Simulation summary

According to LDA, Ta3W2Co (P4/mmm) has a density of states N(E) averaged over approximately E_F ± 0.2 eV of 0.882 states/eV per atom.

According to BEEF-vdW, PtNiCu2Al4 (Pmmm) has a density of states N(E) averaged over approximately E_F ± 0.2 eV of 0.238 states/eV per atom.

According to LDA, NbVPd2 (P4/mmm) has a density of states N(E) averaged over approximately E_F ± 0.2 eV of 0.899 states/eV per atom.

According to MS1, ScAuPtZn (F-43m) has a density of states N(E) averaged over approximately E_F ± 0.2 eV of 0.405 states/eV per atom and a Fermi-surface average of v_F of 8.465 10⁵ m/s.

At the HSE06 level, Mg4ZnGa (I422) shows a density of states N(E) averaged over approximately E_F ± 0.2 eV of 0.330 states/eV per atom.

According to PBEsol, Zr4InAl (P-6m2) has a density of states N(E) averaged over approximately E_F ± 0.2 eV of 0.983 states/eV per atom, a modulus of rigidity (Hill average) of 53.05 GPa, an aggregate Young's modulus Y (VRH) of 137.0 GPa, an elastic constant C11 of 184.1 GPa, an elastic constant C12 of 97.34 GPa and an elastic constant C13 of 53.56 GPa.

At the HSE06 level, Lu5C (R-3m) shows a density of states N(E) averaged over approximately E_F ± 0.2 eV of 0.904 states/eV per atom.

According to HSE06, hcp Ti (-2.4% uniaxial deformation along [1-100]) has a density of states N(E) averaged over approximately E_F ± 0.2 eV of 0.565 states/eV per atom and a Fermi-surface average of v_F of 4.157 10⁵ m/s.

At the LDA level, MgPtPd2 (P4/mmm) ((001) in-plane biaxial strain of -2%) shows a density of states N(E) averaged over approximately E_F ± 0.2 eV of 0.955 states/eV per atom, a Fermi-surface average of v_F of 3.956 10⁵ m/s and an average of the two in-plane principal stresses (tension taken as positive) of -3.741 GPa.

According to PBEsol, La2NiP2 (I4/mmm) has a density of states N(E) averaged over approximately E_F ± 0.2 eV of 0.291 states/eV per atom.

At the PBEsol level, YV2Ga2 (I4/mmm) (at a pressure of 15 GPa) shows a density of states N(E) averaged over approximately E_F ± 0.2 eV of 0.904 states/eV per atom.

At the r2SCAN level, Mg2NbAg3 (P4/mmm) (constrained to the Mg2NbPd3 lattice) shows a density of states N(E) averaged over approximately E_F ± 0.2 eV of 0.403 states/eV per atom, a Drude ħω_p (rms average over x, y and z) of 6.330 eV, a Drude ħω_p (ab-plane component) of 7.244 eV, a Drude plasma frequency for light polarized along c of 3.907 eV, a product of resistivity and electron mean free path, averaged over directions of 10.34 10⁻¹⁶ Ω m² and a ρλ perpendicular to the c-axis of 7.939 10⁻¹⁶ Ω m².

At the PBEsol level, ZnZr2Ti (P4/mmm) (remark: doubtful: it relaxed to a cell whose proportions differ from the given one's by over 8%) shows a density of states N(E) averaged over approximately E_F ± 0.2 eV of 1.038 states/eV per atom, a Fermi-surface average of v_F of 2.742 10⁵ m/s, a modulus of rigidity (Hill average) of 36.69 GPa, an aggregate Young's modulus Y (VRH) of 98.84 GPa, an elastic constant C11 of 149.9 GPa and an elastic constant C12 of 68.58 GPa.

According to r2SCAN+SOC, In3Al2P2Bi3 (R3m) has a density of states N(E) averaged over approximately E_F ± 0.2 eV of 0.057 states/eV per atom.

According to MVS, Tl2SnSTe2 (P3m1) has a density of states N(E) averaged over approximately E_F ± 0.2 eV of 0.432 states/eV per atom.

At the r2SCAN level, Ba2PtCu (Amm2) shows a density of states N(E) averaged over approximately E_F ± 0.2 eV of 0.646 states/eV per atom, a Fermi-surface average of v_F of 4.241 10⁵ m/s, a modulus of rigidity (Hill average) of 14.55 GPa, an aggregate Young's modulus Y (VRH) of 37.61 GPa, a Poisson's ratio ν_H in the Hill approximation of 0.292 and a polycrystalline longitudinal sound velocity of 2.624 km/s.